Calculated properties

Ca$_3$AgCoFe$_3$O$_{12}$ in R3 / r2SCAN / maximum local magnetic moment 2.94 Bohr magnetons / magnetization 0.75 T / abs(P(E$_F$)) 3 % / energy gain of the FM state over the most stable alternative spin configuration 7 meV per magnetic atom